When K3TeF [Pm-3m] is calculated with SCAN, the direction-averaged hole mass m_h (harmonic mean) is 0.751 m_e.

We ran GGA-PBEsol on La4PdAg3 [Pmm2] (+1.5% biaxial strain in the (001) plane, other dimensions held) and found that its mean density of states in a window of roughly ±0.2 eV centred on E_F is 0.996 states/eV per atom, its strain energy E_s is 4.318 meV/atom and its average in-plane stress (σ_xx + σ_yy)/2 (tensile > 0) is 1.665 GPa.

We ran r2SCAN meta-GGA on As₃N₅ [C2/c] (under an applied pressure of 10 GPa) (remark: doubtful: the cell's symmetry or starting geometry may have kept it from a lower structure) and found that its a is 9.290 angstrom, its unit cell dimension b is 5.333 angstrom, its unit-cell edge length c is 9.129 angstrom, its density is 4.923 g/cm³, its average nearest-neighbor distance ⟨d_NN⟩ is 1.736 angstrom and its minimum first-shell distance around As is 1.649 angstrom.

We ran r2SCAN meta-GGA on Pd₈CuAuIn₆ [I4/mmm] and found that its atomic volume is 16.8 Å³ per atom.

When HfAlGe [Cmcm] is calculated with vdW-DF-C09 (remark: doubtful: it includes the strain energy of another functional's geometry), the formation energy is -0.48 eV/atom.

When Ti₂V₂C₃ [R3m] is calculated with optB86b-vdW, the mean density of states in a window of roughly ±0.2 eV centred on E_F is 0.505 states/eV per atom.

We ran HSE06 hybrid DFT on Mg₂GeSn₃O₆ [Cm] and found that its atomic volume is 17.4 Å³ per atom.

When TiGa₁₂ [Im3̄] is calculated with BEEF-vdW, the mean density of states in a window of roughly ±0.4 eV centred on E_F is 0.500 states/eV per atom.